Simulation summary

NaCN₄H₃O [Pmma, No. 51], B incorporated on the C sublattice, 1 in 4; MS-B86bl; calculated largest energy gap near the Fermi level: 2.906 eV; calculated energy of the lowest unoccupied state relative to the highest occupied state: 0.871 eV
(001) Ti₂NbGe₆ surface [C222, No. 21], 13.5 Å film; HSE06; work function: 4.2 eV
(100) FePtNi surface [C2, No. 5], 8.5 Å film; HSE03; total magnetic moment per atom: 1.5 Bohr magnetons per atom
ordered NiGe₀.₂₅Si₀.₇₅ [Pmn2₁, No. 31]; SevenNet-l3i5 (machine-learned potential); bulk elastic modulus: 173 GPa